First-principles data

Compound; Space group; System; Theory; Remark; Result
orthorhombic scandium hafnium germanide (ScHfGe4); Amm2, orthorhombic; -; r2SCAN meta-GGA; -; density of electronic states g(E) within roughly 0.2 eV on either side of the Fermi level 0.276 states/eV per atom
hexagonal scandium molybdenum arsenide (Sc6MoAs2); P-62m, hexagonal; -; OFR2; -; density of electronic states g(E) within roughly 0.2 eV on either side of the Fermi level 0.614 states/eV per atom
hexagonal tantalum nickel germanide (Ta2Ni3Ge); P6_3/mmc, hexagonal; (10-10) surface plane, 8.4 Å thick film; DFT (PBEsol); -; density of electronic states g(E) within roughly 0.2 eV on either side of the Fermi level 1.437 states/eV per atom
hexagonal Co2GeMn2Si; P-6m2, hexagonal; (11-20) surface plane, 6.0 Å thick film; DFT-LDA; -; "density of electronic states g(E) within roughly 0.2 eV on either side of the Fermi level 1.056 states/eV per atom; spin polarisation near the Fermi level -4.53 %; highest spin moment of any atom 2.612 Bohr magnetons"
tetragonal Rh-Ni-Cu compound RhNi4Cu4; I4/mmm, tetragonal; -; r2SCAN meta-GGA; -; "density of electronic states g(E) within roughly 0.2 eV on either side of the Fermi level 1.041 states/eV per atom; spin polarisation near the Fermi level -58.17 %; highest spin moment of any atom 0.636 Bohr magnetons"
rhombohedral Sc-Ag-In-Ga compound Sc4AgIn2Ga; R-3m, rhombohedral; -; HSE06 hybrid DFT; -; density of electronic states g(E) within roughly 0.2 eV on either side of the Fermi level 0.571 states/eV per atom
tetragonal hafnium tantalum silicide (Hf2TaSi2); P4/mbm, tetragonal; (100) surface plane, 16.9 Å thick film; r2SCAN+rVV10; -; density of electronic states g(E) within roughly 0.2 eV on either side of the Fermi level 0.550 states/eV per atom
orthorhombic Al2As3B3Sb2; Imm2, orthorhombic; -; r2SCAN+D3(BJ); -; density of electronic states g(E) within roughly 0.2 eV on either side of the Fermi level 0.052 states/eV per atom
Ti2NiZn5; I4/mmm; (100) surface, 3.8 Å film; PBEsol+SOC; -; "density of electronic states g(E) within roughly 0.2 eV on either side of the Fermi level 0.797 states/eV per atom; highest spin moment of any atom 0.882 Bohr magnetons; largest single-atom μ_orb (magnitude) 0.010 Bohr magnetons"
Pt-Au-Sn compound Pt2AuSn4; -; thin film exposing the (0001) face, approximately 9 Å thick, indexed in the ordered unit cell, with Si on the outermost Sn sites; WC; doubtful; density of electronic states g(E) within roughly 0.2 eV on either side of the Fermi level 0.538 states/eV per atom
tetragonal Ti-Pt-Cu compound TiPt2Cu; P4/mmm, tetragonal; (110) surface plane, 11.4 Å thick film; optB88-vdW; -; density of electronic states g(E) within roughly 0.2 eV on either side of the Fermi level 0.399 states/eV per atom
monoclinic titanium tin nitride (Ti3Sn2N5); C2/m, monoclinic; (100) surface plane, 15.0 Å thick film; DFT (PBEsol); -; density of electronic states g(E) within roughly 0.2 eV on either side of the Fermi level 0.230 states/eV per atom